At the optB88-vdW//rev-vdW-DF2 level, an adlayer of CH3 on Al/Ni-terminated NiAl(110) (0.94 nm² cell) (remark: not checked against measurements; lies above a mixture of thinner and denser layers in rev-vdW-DF2) shows a mean energy of adsorption per adsorbed species at 3.2 nm⁻² (more negative = stronger binding, zero = unbound) of -1.65 eV, a mean energy of adsorption per adsorbed species at 5.3 nm⁻² (more negative = stronger binding, zero = unbound) of -1.68 eV and a mean energy of adsorption per adsorbed species at 6.4 nm⁻² (more negative = stronger binding, zero = unbound) of -1.68 eV.
At the rev-vdW-DF2 level, an overlayer of CH3 on Si-terminated NiSi2(111) (1.15 nm² surface supercell) (remark: not checked against measurements; the surface itself rearranges) shows a mean energy of adsorption per adsorbed species at 8.7 nm⁻² (more negative = stronger binding, zero = unbound) of -2.32 eV and a mean energy of adsorption per adsorbed species at 9.5 nm⁻² (more negative = stronger binding, zero = unbound) of -2.15 eV.
At the optB88-vdW//rev-vdW-DF2 level, CO adsorbed on Si-terminated tetragonal WSi2(112) (1.24 nm² surface supercell) (remark: not checked against measurements; at best metastable in rev-vdW-DF2; a forced packing, past saturation) shows a mean energy of adsorption per adsorbed species at 12.9 nm⁻² (more negative = stronger binding, zero = unbound) of -0.31 eV.
At the RPBE//rev-vdW-DF2 level, an adlayer of AlCl on Rh(111) (1.01 nm² cell) (remark: not checked against measurements) shows a mean energy of adsorption per adsorbed species at 1.0 nm⁻² (more negative = stronger binding, zero = unbound) of -2.87 eV, a mean energy of adsorption per adsorbed species at 7.9 nm⁻² (more negative = stronger binding, zero = unbound) of -2.95 eV, a mean energy of adsorption per adsorbed species at 8.9 nm⁻² (more negative = stronger binding, zero = unbound) of -2.76 eV and a mean energy of adsorption per adsorbed species at 9.9 nm⁻² (more negative = stronger binding, zero = unbound) of -2.56 eV.
According to optB88-vdW//rev-vdW-DF2, surface-bound PF3 on the mixed Al/Rh-terminated (110) plane of RhAl (1.01 nm² surface supercell) (remark: not checked against measurements; a forced packing, past saturation) has a mean energy of adsorption per adsorbed species at 6.9 nm⁻² (more negative = stronger binding, zero = unbound) of -0.66 eV and a mean energy of adsorption per adsorbed species at 7.9 nm⁻² (more negative = stronger binding, zero = unbound) of 0.05 eV.
According to rev-vdW-DF2, an overlayer of C6H6 on the TiSi2(131) slab terminated by both Si and Ti atoms (Strukturbericht C54, bulk axes a < b < c) (1.84 nm² surface supercell) (remark: not checked against measurements; at best metastable in rev-vdW-DF2; a forced packing, past saturation) has a mean energy of adsorption per adsorbed species at 3.3 nm⁻² (more negative = stronger binding, zero = unbound) of -0.53 eV.
According to optB88-vdW//rev-vdW-DF2, a 1,5-cyclooctadiene (cod) adlayer on Pt(111) (1.69 nm² cell, cod: 1,5-cyclooctadiene) (remark: not checked against measurements) has a mean energy of adsorption per adsorbed species at 0.6 nm⁻² (more negative = stronger binding, zero = unbound) of -2.24 eV, a mean energy of adsorption per adsorbed species at 1.2 nm⁻² (more negative = stronger binding, zero = unbound) of -2.14 eV, a mean energy of adsorption per adsorbed species at 1.8 nm⁻² (more negative = stronger binding, zero = unbound) of -2.09 eV and a mean energy of adsorption per adsorbed species at 3.0 nm⁻² (more negative = stronger binding, zero = unbound) of -2.01 eV.
At the RPBE//rev-vdW-DF2 level, NO/Mo(110) (1.12 nm² surface supercell) shows a mean energy of adsorption per adsorbed species at 14.3 nm⁻² (more negative = stronger binding, zero = unbound) of -1.85 eV and a mean energy of adsorption per adsorbed species at 17.8 nm⁻² (more negative = stronger binding, zero = unbound) of -1.20 eV.
At the rev-vdW-DF2 level, the C6H6 adsorbate layer on the Si termination of hexagonal MoSi2(10-11) (1.07 nm² surface supercell) (remark: not checked against measurements; a wider cell binds a lone adsorbate more strongly) shows a mean energy of adsorption per adsorbed species at 0.9 nm⁻² (more negative = stronger binding, zero = unbound) of -0.09 eV.
At the optB88-vdW//rev-vdW-DF2 level, an adlayer of CH3 on Si/Ti-terminated Ti5Si3(0001) (1.44 nm² cell) (remark: not checked against measurements; the surface itself rearranges; at best metastable in rev-vdW-DF2; its magnetic state may differ from rev-vdW-DF2's) shows a mean energy of adsorption per adsorbed species at 11.1 nm⁻² (more negative = stronger binding, zero = unbound) of -1.60 eV.
According to optB88-vdW//rev-vdW-DF2, an adlayer of dmbd on Al-terminated RuAl(100) (1.61 nm² cell, dmbd: 2,3-dimethylbutadiene) (remark: not checked against measurements) has a mean energy of adsorption per adsorbed species at 0.6 nm⁻² (more negative = stronger binding, zero = unbound) of -2.09 eV, a mean energy of adsorption per adsorbed species at 1.2 nm⁻² (more negative = stronger binding, zero = unbound) of -2.14 eV, a mean energy of adsorption per adsorbed species at 1.9 nm⁻² (more negative = stronger binding, zero = unbound) of -2.07 eV and a mean energy of adsorption per adsorbed species at 2.5 nm⁻² (more negative = stronger binding, zero = unbound) of -1.95 eV.
At the RPBE//rev-vdW-DF2 level, CH3/Ru(10-11) (0.93 nm² surface supercell) (remark: at best metastable in rev-vdW-DF2; a forced packing, past saturation) shows a mean energy of adsorption per adsorbed species at 11.9 nm⁻² (more negative = stronger binding, zero = unbound) of -0.87 eV and a mean energy of adsorption per adsorbed species at 13.0 nm⁻² (more negative = stronger binding, zero = unbound) of -0.68 eV.